DFT results

Q: What does PET-OMAD-S (machine-learned potential) give for Ga4PAs2Sb [R3m] (remark: without LO-TO splitting)?
A: The maximum zone-center phonon frequency (no LO-TO splitting) is 347 1/cm.

As measured, unstrained Zr3N4 (cubic (c-Zr3N4), I-43d) has a band gap of 1.6 eV.
Q: What does TASK give for trizirconium tetranitride [R-3m, rhombohedral] (+0.8% (0001) biaxial strain)?
A: The theoretical direct band gap is 1.794 eV.

Q: What does PBEsol give for In3GaAl2P6 [P3m1]?
A: The volume is 22.8 Å^3/atom.

Task: estimate the LDA result for H6IrKPb [F-43m, cubic].
Answer: theoretical direct band gap 1.779 eV

Task: estimate the r2SCAN result for ordered Rb1.5K0.5Se [P-4m2, tetragonal] (lattice fixed to that of Rb3KS2).
Answer: theoretical energy gap 2.39 eV

Task: estimate the r2SCAN0+SOC result for Ga5In2Sb7 [R3m, rhombohedral].
Answer: theoretical direct band gap 0.968 eV

Task: estimate the r2SCAN result for Mg3Y3AgSi2 [P-62m].
Answer: heat of formation -0.60 eV atom⁻¹

Task: estimate the r2SCAN result for Ca4GeTe5 [I4/mmm, tetragonal].
Answer: orientationally averaged effective hole mass (harmonic average) 0.172 m_e

In the lab, In2S3 (I41/amd) shows a formation enthalpy of -82.8 kcal/mol (Knudsen mass spectrometry).
Task: estimate the PET-OMat-S+D3(BJ) (machine-learned potential) result for diindium trisulfide [I4_1md, tetragonal].
Answer: heat of formation -0.58 eV atom⁻¹

Task: estimate the SevenNet-0 (machine-learned potential) result for ordered MgSb1.5As0.5 [C2, monoclinic].
Answer: heat of formation -0.16 eV atom⁻¹

Task: estimate the HSE06 result for Au3KNa2P2 [R-3m, rhombohedral] (under +1.5% shear between [1-100] and [0001]).
Answer: theoretical direct band gap 1.205 eV, E_strain 0.238 meV/atom and shear stress 0.216 GPa

Q: What does DD-r2SCANH give for K2CdZrO4 [I-4]?
A: The theoretical direct band gap is 6.348 eV.